Crystal	Space group	Method	Remark	Result
W2TeSe2S	P3m1	r2SCAN+rVV10	-	n(Se 4p) per atom summed over filled states 4.2; selenium 4p band centre (filled states only, valence band top at zero) -4.06 eV; n(S 3p) per atom summed over filled states 4.3; sulfur 3p band centre (filled states only, valence band top at zero) -4.75 eV
monoclinic Y2Ir3Al9	C2/c, monoclinic	r2SCAN	-	shortest Ir–Al distance 2.55 Å; shortest Y–Al distance 3.02 Å
orthorhombic Ag3Ga5	Pmm2, orthorhombic	r2SCAN	-	density 8.06 g/cc
rhombohedral Zr2BiAs	R-3m, rhombohedral	r2SCAN	-	N(EF) with SOC 0.40 per eV per atom
trigonal RbAgNiCl6	P312, trigonal	HSE06	-	calculated energy band gap 1.40 eV
ThCr2Si2-type TbIr2Si2	-	r2SCAN	-	mean Tb Bader volume 15.7 Å³; mean Ir Bader volume 21.3 Å³; mean Si Bader volume 11.9 Å³
HgInAlSe4	I-4	r2SCAN+rVV10 shifted to the HSE06 gap	-	n(0) 2.62; high-frequency dielectric constant 6.86; refractive index at a wavelength of 589 nm 2.95; birefringence Δn at long wavelengths 0.003; optical anisotropy Δn (589 nm) 0.010; energy at which direct absorption first reaches 1 per micrometre 1.89 eV
rhombohedral Tl3ZrF7	R3m, rhombohedral	r2SCAN	-	mh* (ab plane) 2.5 m_0; m*h,∥c 8.3 m_0
NaRu(PO4)2	R-3	r2SCAN	-	electron effective mass m* 3.70 m_0
orthorhombic RaPdCl5	Immm, orthorhombic	r2SCAN+rVV10	-	effective mass of holes in the a direction 0.044 m_0; b-axis hole effective mass 3.3 m_0
orthorhombic BaZn2Si2O7	Cmcm, orthorhombic	r2SCAN	-	electron effective mass m* 0.43 m_0
orthorhombic Bi2CuScS5	Cmc2_1, orthorhombic	r2SCAN	-	mean Bi Bader volume 24.1 Å³; mean Cu Bader volume 13.3 Å³; mean Sc Bader volume 10.2 Å³; mean S Bader volume 27.0 Å³
triclinic CuB2S4O16	P-1, triclinic	r2SCAN	-	mean Cu Bader volume 9.1 Å³; mean B Bader volume 1.1 Å³; mean S Bader volume 3.5 Å³; mean O Bader volume 15.0 Å³
monoclinic BaV(AsO4)2	C2/m, monoclinic	r2SCAN+U	-	density-of-states mass of conduction electrons 9.2 m_0; effective DOS Nc (T = 300 K) 7e+20 cm^-3; energy distance to the next-lowest conduction band with the same spin orientation 0.05 eV; hole effective mass 5.0 m_0; mh* (DOS) 4.4 m_0; effective density of states for holes at T = 300 K 2.3e+20 cm^-3
tetragonal LiAcNH	P4/nmm, tetragonal	r2SCAN	-	density-of-states mass of conduction electrons 0.42 m_0; effective DOS Nc (T = 300 K) 6.8e+18 cm^-3; energy difference between the first and second conduction bands 1.75 eV; hole effective mass 0.64 m_0; mh* (DOS) 2.9 m_0; effective density of states for holes at T = 300 K 1.2e+20 cm^-3
hexagonal Mg4IrPtSn2	P-6m2, hexagonal	r2SCAN	-	Ir 5d PDOS at EF (states/eV/Ir atom) 0.24; Pt 5d PDOS at EF (states/eV/Pt atom) 0.11; Sn 5s PDOS at EF (states/eV/Sn atom) 0.027; Sn 5p PDOS at EF (states/eV/Sn atom) 0.27
C18H24Cl2N4O2	P-1	HSE06	-	calculated energy band gap 4.61 eV
rhombohedral Y3Pd2Zn7	R-3m, rhombohedral	r2SCAN	-	ωp 4.03 eV; Fermi-surface rms average of vF 4.49 ×10⁵ m/s; bulk resistivity × electron mean free path 14.7 ×10⁻¹⁶ Ω m²; ωp,min 3.99 eV; ħω_p (max) 4.04 eV; ρ × λ (best axis) 14.5 ×10⁻¹⁶ Ω m²
triclinic C12H9BrN2	P-1, triclinic	HSE06	-	calculated smallest direct gap 2.97 eV; calculated band gap with SOC 2.90 eV
tetragonal ErPS4	I4_1/acd, tetragonal	r2SCAN	-	E_f -1.20 eV atom⁻¹
tetragonal CoCuAs	P4/nmm, tetragonal	r2SCAN	-	interband contribution to ε2 at 0.5 eV 28; interband contribution to ε2 at 0.75 eV 27; interband contribution to ε2 at 1 eV 26; interband contribution to ε2 at 1.25 eV 25; interband contribution to ε2 at 1.5 eV 22; interband contribution to ε2 at 2 eV 14
tetragonal indium monoselenide	I4/mmm, tetragonal	r2SCAN	-	electric field gradient Vzz at In -20.8 ×10²¹ V/m²; In quadrupolar asymmetry parameter ηQ 0.00; magnitude of CQ(In) 389 MHz; position of the highest-frequency peak in the indium NQR spectrum 64.8 MHz; electric field gradient Vzz at Se 8.04 ×10²¹ V/m²; Se quadrupolar asymmetry parameter ηQ 0.00
monoclinic Tl3Mg2NpSe6	C2/m, monoclinic	r2SCAN+rVV10	-	volume 26.4 A^3/atom
orthorhombic LaNi3B	Imma, orthorhombic	r2SCAN	-	mean net atomic charge of La from Bader analysis 1.47 e; mean net atomic charge of Ni from Bader analysis -0.35 e; mean net atomic charge of B from Bader analysis -0.42 e
orthorhombic Sm3BiO7	Cmcm, orthorhombic	HSE06	4f levels left out	calculated smallest direct gap 2.95 eV; calculated band gap with SOC 2.70 eV; calculated minimum direct band gap with spin-orbit coupling 2.96 eV
Sc2ZrS	R3m	r2SCAN	-	n(Sc 3d) per atom summed over filled states 1.9; normalized first moment of the occupied Sc 3d projected density of states about EF -2.10 eV; n(Zr 4d) per atom summed over filled states 3.1; normalized first moment of the occupied Zr 4d projected density of states about EF -1.11 eV; n(S 3p) per atom summed over filled states 4.7; normalized first moment of the occupied S 3p projected density of states about EF -5.29 eV
orthorhombic Sr2ScAlO5	Ima2, orthorhombic	HSE06	-	calculated smallest direct gap 4.91 eV; calculated band gap with SOC 4.91 eV
Hf4AgIn	Cmmm	r2SCAN	-	mean net atomic charge of Hf from Bader analysis 0.54 e; mean net atomic charge of Ag from Bader analysis -1.06 e; mean net atomic charge of In from Bader analysis -0.74 e
Eu2ZnVO2S2	P3m1	r2SCAN	-	electric field gradient Vzz at Zn -6.62 ×10²¹ V/m²; Zn quadrupolar asymmetry parameter ηQ 0.00; magnitude of CQ(Zn) 19.5 MHz; position of the highest-frequency peak in the zinc NQR spectrum 5.86 MHz; electric field gradient Vzz at V -5.69 ×10²¹ V/m²; V quadrupolar asymmetry parameter ηQ 0.00
Sc3RhPd2Sn3	P-62m	r2SCAN	-	ωp 2.83 eV; Fermi-surface rms average of vF 4.54 ×10⁵ m/s; bulk resistivity × electron mean free path 29.0 ×10⁻¹⁶ Ω m²; ωp,min 0.82 eV; ħω_p (max) 4.75 eV; ρ × λ (best axis) 10.6 ×10⁻¹⁶ Ω m²
monoclinic Ca5NbN5	Cm, monoclinic	r2SCAN	-	density-of-states mass of conduction electrons 0.68 m_0; effective DOS Nc (T = 300 K) 1.4e+19 cm^-3; energy difference between the first and second conduction bands 1.18 eV; hole effective mass 4.4 m_0; mh* (DOS) 4.3 m_0; effective density of states for holes at T = 300 K 2.2e+20 cm^-3
orthorhombic Rb2PtS2	Cmc2_1, orthorhombic	r2SCAN+rVV10	-	electron mass parallel to the a-axis 0.33 m_0; conduction-band effective mass along c 1.9 m_0; me*[010] 9.2 m_0